DFT results

PET-MAD-S 1.6 (machine-learned potential) predicts that the Ti4CN(100) surface in Cmmm, No. 65 (3.5 Å film) has a surface energy σ of 2.6 J/m^2.